Simulation summary

| compound | case | theory | remark | net number of W atoms deposited per unit area per cycle at 100 °C [atoms/nm²] | net number of W atoms deposited per unit area per cycle at 400 °C [atoms/nm²] |
|---|---|---|---|---|---|
| two-step thermal ALD of W on W(110), with a WOCl4 dose followed by a 1,3-cyclohexadiene dose | doses: 10 Pa for 2 s then 100 Pa for 10 s, with 5 s purges, chd: 1,3-cyclohexadiene | a mean-field microkinetic model on optB88-vdW//rev-vdW-DF2 (worse than guessing on published processes) | this model missed its lab check; no growth of W; that may be false, as this functional puts deposition too far uphill | 0.00 | 0.00 |